Computed values

Crystal; Symmetry; Theory; Remark; Energy of mixing from SiO2 and SnO2 in the P6322 structure [meV/atom]
Sn3SiO8; P3; WC; doubtful: it includes the strain energy of another functional's geometry; 11.84